compound; system; method; remark; q(E_F = E_VBM), a-Al2O3 [e]; stable charge state at the CBM of amorphous Al2O3 [e]
oxygen vacancy near the a-Al2O3/a-SiO2 interface; layer: amorphous Al2O3, distance from interface 2: 4.1 Å, bonded atoms: 3 Al; TASK; "one site in one model; shallow levels aren't counted; includes a wider rearrangement of the stack; the carrier is trapped on other atoms nearby; a lower structure may be missing"; 2; 0.00